DFT results

crystal, space group, case, theory, remark, result
h-boron nitride, P6_3/mmc, "V_B–V_N center, at the measured lattice, charge -1, spin 1/2, about C2v symmetry, nucleus: B with 3 N at 1.43 to 1.45 Å, 3.78 Å from the atom with the most spin, mean of 2 alike", HSE06, in a test radical the isotropic part was over 25% off the all-electron value, isotropic hyperfine parameter a for ¹¹B 1.82 MHz; axial part b of the boron-11 hyperfine tensor (where A∥ = a + 2b) 0.51 MHz
α-quartz SiO2, P3221, "B on Si's site next to N on O's site, charge 0, spin 1, about C1 symmetry, nucleus: B with 3 O at 1.42 to 1.43 Å and 1 N at 1.63 Å, part of the defect, 1.63 Å from the atom with the most spin", HSE06, "the ground state is unsure; HSE06, which gave the structure, may spread the hole too far; in a test radical the isotropic part was over 25% off the all-electron value", isotropic hyperfine parameter a for ¹¹B -11.8 MHz; axial part b of the boron-11 hyperfine tensor (where A∥ = a + 2b) 2.61 MHz
wurtzite gallium(III) nitride, -, "B_Ga–N_i center, charge 0, spin 1/2, about Cs symmetry, nucleus: B with 4 N at 1.50 to 1.65 Å, part of the defect, 1.5 Å from the atom with the most spin", PBEsol on HSE06 geometries, -, isotropic hyperfine parameter a for ¹¹B -13.6 MHz; axial part b of the boron-11 hyperfine tensor (where A∥ = a + 2b) 2.46 MHz; C_Q(¹¹B) -0.54 MHz; net unpaired spin inside the atomic Voronoi polyhedron 0.005 electrons
4H-SiC, P63mc, "interstitial B, 4H polytype, charge 0, spin 1/2, about Cs symmetry, nucleus: B with 1 C at 1.39 Å and 2 Si at 1.87 to 1.90 Å, part of the defect, 1.39 Å from the atom with the most spin", PBEsol on HSE06 geometries, this charge is never the stable one, isotropic hyperfine parameter a for ¹¹B -12.3 MHz; axial part b of the boron-11 hyperfine tensor (where A∥ = a + 2b) 7.15 MHz; C_Q(¹¹B) 5.02 MHz; net unpaired spin inside the atomic Voronoi polyhedron 0.079 electrons